First-principles data

| crystal | symmetry | system | theory | average DOS within approximately ±0.4 eV of the Fermi level [states/eV per atom] |
|---|---|---|---|---|
| Y8Te3 | R-3m | at p = 4 GPa | PBEsol | 1.036 |